Calculated properties

Calculations on LiO3RbTi [#63] with DFT (r2SCAN) yield a Bader partial charge averaged over Rb sites of 0.82 e, a Bader partial charge averaged over Li sites of 0.91 e, a Bader partial charge averaged over Ti sites of 2.21 e and a Bader partial charge averaged over O sites of -1.31 e.
With DFT (r2SCAN), we obtain for InNbO5Sr [#15] an average volume per atom of 15 A^3/atom.
With DFT (r2SCAN), we obtain for Au4Sn4Sr3 [#71] an interband contribution to ε2 at 3 eV of 8.2 and an interband contribution to ε2 at 5 eV of 5.6.
Calculations on LaYCu3 [Cmcm] with DFT (r2SCAN) yield an interband contribution to ε2 at 0.5 eV of 97, an interband contribution to ε2 at 0.75 eV of 69, an interband contribution to ε2 at 1 eV of 55, an interband contribution to ε2 at 1.25 eV of 35, an interband contribution to ε2 at 1.5 eV of 19 and an interband contribution to ε2 at 2 eV of 8.9.
With DFT (r2SCAN), we obtain for As3AuHfLa [#11] a reflectance (λ = 450 nm) of 46 %, a reflectance (λ = 550 nm) of 46 %, a reflectance (λ = 633 nm) of 41 % and a reflectance (λ = 650 nm) of 40 %.
With DFT (r2SCAN), we obtain for KO7P2Yb [#14] an electron band mass of 39.00 m_e.
With r2SCAN+rVV10, we obtain for Co2Te [#63] a total spin magnetization with SOC of 3.11 μB per formula unit.
With DFT (r2SCAN), we obtain for CSe4Y5 [#87] a lightness (L*) of 45, a color coordinate a* of 4, a CIELAB b* of -17 and a C* of 17.
Calculations on Ga3Rh4Sc [#166] with DFT (r2SCAN) yield a nearest-neighbour Rh–Ga distance of 2.52 Å and a nearest-neighbour Sc–Rh distance of 2.68 Å.
With DFT (r2SCAN), we obtain for Sc4Ti3O12 [P1] an effective hole mass at 40 degrees from the direction perpendicular to the a–c plane of 1.7 m_e, an effective mass of holes at 46° to the b-axis of 4.2 m_e and a m* of holes at 28° from the normal to (001) of 7.0 m_e.
Calculations on AuGa3Sr2 [#25] with DFT (r2SCAN) yield a rigidity modulus of 28.5 GPa, a Young's modulus (Y) of 71.6 GPa, a Poisson's coefficient ν of 0.26, a mass density of 6.28 g/cm³, a bulk modulus of 46.1 GPa and a universal anisotropy index (5G_V/GR + KV/KR − 6) of 0.76.
Calculations on Ca2Ga2LaNi4 [#12] with DFT (r2SCAN) yield a 5d-projected electron count per La site in the occupied bands of 2.2, a La 5d-band center vs. EF (occupied states) of -2.47 eV, a 4f-projected electron count per La site in the occupied bands of 0.2, a La 4f-band center vs. EF (occupied states) of -1.72 eV, a 3d-projected electron count per Ni site in the occupied bands of 8.9 and a Ni 3d-band center vs. EF (occupied states) of -1.76 eV.
With DFT (r2SCAN), we obtain for MgMn2Pt3 [P4/mmm] a calculated E_gap of 0.0 eV.
With DFT (r2SCAN), we obtain for Cr2Ni9W [#123] a calculated Eg (with SOC) of 0.00 eV.
Calculations on AgCl6NaPd [#102] with DFT (r2SCAN) yield a nearest-neighbour Pd–Cl distance of 2.35 Å, a nearest-neighbour Ag–Cl distance of 2.61 Å and a nearest-neighbour Na–Cl distance of 2.74 Å.
Calculations on F6FeGeRb2 [#71] with r2SCAN+U yield an electron density-of-states effective mass of 6.7 m_e, an effective DOS Nc (T = 300 K) of 4.3e+20 cm^-3, an energy of the next same-spin conduction band above the lowest conduction band of 0.05 eV, a hole DOS mass mdh of 28 m_e, an effective valence band density of states (300 K) of 3.7e+21 cm^-3 and a ΔE to next VB (same spin) of 0.71 eV.